{"formula": "uncovered (0001) face of ruthenium", "case": "Ru atom (in C8H10ORu; bonded to 7 C, and to 3 Ru of the surface) of reacted RuCpEt(CO)2 (split into C8H10ORu (on Ru) and CO (on Ru)), at a coverage of 0.99/nm²", "xc": "r2SCAN on r2SCAN+rVV10 geometries", "remark": "other products may be lower", "initial-state Bader charge of Ru (no core hole) [e]": 0.55, "Bader charge of Ru with the core hole (hole charge included) [e]": 0.18, "gain in QTAIM electron population of the adsorbate due to the core hole (exaggerates the charge transfer)": 1.04}